When amorphous Na-doped Al<sub>2</sub>O<sub>3</sub> (20 cation % Na) is calculated with r2SCAN with HSE06's shift (remark: a learned potential made the glass), the calculated optical band gap E<sub>g</sub> from the Tauc plot is 5.284 eV and the refractive index (633 nm) is 1.628.